Computed values

Q: What does r²SCAN give for the 13 non-hydroxyl O atoms (those within 4 Å of the defect) at interstitial H (charge +1; as a hydroxyl; nearest metals Zn at 2.4 Å, Ga at 2.5 Å, Ga at 2.6 Å, In at 2.8 Å and In at 3.0 Å) in low-density non-crystalline InGaZnO₄ (mass density 4.75 g/cm³) (remark: not checked against measurements; a learned potential made the glass; includes a lasting rearrangement of the glass; without the cell's charged background, about 0.2 eV higher per unit of positive charge)?
A: The mean initial-state O 1s binding-energy shift (relative to the same atoms without the defect) is 0.28 eV.

Task: estimate the transition-state theory on r2SCAN+rVV10 result for the reaction Ru(C6H6)(chd·H)* + H2 → Ru(chd·H)(H2)* + C6H6 (with further changes of bonds) on methylated amorphous SiO2 (a model of SiOCH), with 2.8 Si-CH3 and 1.4 OH per nm², carrying the product of O-H* + Ru(C6H6)(chd) → O-Ru(C6H6)(chd·H)* (cell footprint 1.45 nm², gas pressure set to 10 Pa) (remark: not checked against measurements; a lower path may exist; one patch of a glass that a learned potential made; other bonds change too; the slab may have a lower form).
Answer: log10 of the net rate per site in s⁻¹, ignoring competing reactions (150 °C) -9.3, log10 of the net rate per site in s⁻¹, ignoring competing reactions (250 °C) -6.7, log10 of the net rate per site in s⁻¹, ignoring competing reactions (350 °C) -4.9 and log10 of the net rate per site in s⁻¹, ignoring competing reactions (450 °C) -3.6

Q: What does HSE give for B on O's site in HfZrO4 (Cmmm) (on the 4j site with 2 Hf + 1 Zr neighbours at a mean 2.10 Å) (remark: a further charge may be stable)?
A: The highest stable charge is 5 e and the lowest stable charge is -3 e.

Task: estimate the r2SCAN+rVV10 result for the etch step (*Si)SiHF2 + HF(g) + H2O(g) → *SiH + H2O(g) + SiHF3(g) (HF breaking the last Si-Si back bond, with H2O as the proton's relay) on H-terminated Si(111) with one H per top-layer Si atom (periodic surface cell, 1.15 nm² in area).
Answer: zero-point correction to the activation barrier (from the adsorbed state) 0.01 eV, zero-point correction to the transition-state energy (relative to the separated reactants) 0.18 eV, zero-point correction to the co-adsorption energy of both molecules before reaction 0.17 eV and zero-point correction to the reaction energy (from the separated reactants to the separated products) 0.02 eV